Computed values

GGA-PBEsol predicts that Nb3VP4 in P3m1, no. 156 (remark: without LO-TO splitting) has an ω_max(Γ) of 417 cm-1.

r²SCAN gives CaYC4 in Cmmm (+3% uniaxial strain along [001], other dimensions held) (remark: without LO-TO splitting) an ω_max(Γ) of 1822 cm-1.